Crystal & Case & Theory & Remark & Result \\
\hline
slab model of the monoclinic Hf₀.₅Zr₀.₅O₂ (1̄11) surface (P21/c, free-standing, 5 cation layers) & Hf and Zr in alternate planes, at -3% biaxial strain, bare & r2SCAN+rVV10 & not checked against measurements & mean bond distance from O to its 2 nearest-neighbor cations at the surface where the vacuum level is lower 1.96 angstrom; average Bader charge of O bonded to 2 cations at the surface with the lower vacuum level -1.21 e; mean bond distance from O to its 3 nearest-neighbor cations at the surface where the vacuum level is lower 2.11 angstrom; average Bader charge of O bonded to 3 cations at the surface with the lower vacuum level -1.32 e; mean bond distance from O to its 4 nearest-neighbor cations at the surface where the vacuum level is lower 2.16 angstrom; average Bader charge of O bonded to 4 cations at the surface with the lower vacuum level -1.35 e \\
unsupported 5-cation-layer ZrO₂ (101) slab cleaved from the tetragonal P42/nmc phase & indexed on a 3.6 × 3.6 × 5.2 Å cell, at +1.5% biaxial strain, bare & r2SCAN+rVV10 & not checked against measurements; it may have no barrier to the lower form; only metastable & average surface M–O_2c bond length 2.05 angstrom; mean QTAIM charge of surface O with 2 nearest-neighbour cations -1.29 e; average surface M–O_3c bond length 2.18 angstrom; mean QTAIM charge of surface O with 3 nearest-neighbour cations -1.35 e; average surface M–O_4c bond length 2.22 angstrom; mean QTAIM charge of surface O with 4 nearest-neighbour cations -1.33 e \\
slab model of the monoclinic HfO₂ (010) surface (P21/c, free-standing, 7 cation layers) & bare & r2SCAN+rVV10 & not checked against measurements & average surface M–O_2c bond length 1.98 angstrom; mean QTAIM charge of surface O with 2 nearest-neighbour cations -1.24 e; average surface M–O_4c bond length 2.21 angstrom; mean QTAIM charge of surface O with 4 nearest-neighbour cations -1.37 e \\
freestanding anatase (I41/amd) TiO₂ (112) slab with 6 cation layers & with 1 H2O taken up on each face per 29 Å² cell & r2SCAN+rVV10 & not checked against measurements & average surface M–O_2c bond length 1.87 angstrom; mean QTAIM charge of surface O with 2 nearest-neighbour cations -1.13 e; average surface M–O_3c bond length 1.95 angstrom; mean QTAIM charge of surface O with 3 nearest-neighbour cations -1.15 e; average M–H₂O bond length for surface H₂O coordinated to 1 cation 2.15 angstrom; mean net Bader charge of H₂O attached to 1 cation at the surface 0.03 e \\